rhombohedral LiMg<sub>2</sub>Ni<sub>2</sub>Sb<sub>2</sub> (R3m) / r2SCAN / heat of formation: -0.44 eV per atom
ilmenite-type MgSnO<sub>3</sub> (R-3) / HSE06 / heat of formation: -2.13 eV per atom
2H-SnS2 (P-3m1) / r²SCAN+rVV10 / heat of formation: -0.52 eV per atom; vs experimental value: formation enthalpy -167 kJ/mol (298 K)
Li2Ge2S5 (Cmc21) / r2SCAN / heat of formation: -0.81 eV per atom
hexagonal NbP<sub>2</sub>H (P6<sub>3</sub>/mmc) / r²SCAN+rVV10 / heat of formation: -0.47 eV per atom
monoclinic Zn<sub>2</sub>Al<sub>3</sub>Sb<sub>3</sub>Te<sub>2</sub> (C2) / r²SCAN+rVV10 / heat of formation: -0.33 eV per atom
tetragonal Cs<sub>2</sub>KSbS<sub>4</sub> (I-42m) / r²SCAN+rVV10 / heat of formation: -1.08 eV per atom
triclinic PdAs<sub>2</sub> (P-1) / r²SCAN+rVV10 / heat of formation: -0.24 eV per atom